Calculated properties

Crystal & Symmetry & Functional & Remark & Result \\
\hline
CdCsNaS$_{2}$ & I$\bar{4}$m2 & HSE & without LO-TO splitting & highest zone-center phonon frequency 288 cm⁻¹ \\
PbS$_{4}$Zn$_{3}$ & P$\bar{4}$3m & AM05+U & - & volume 22.4 Å³ per atom \\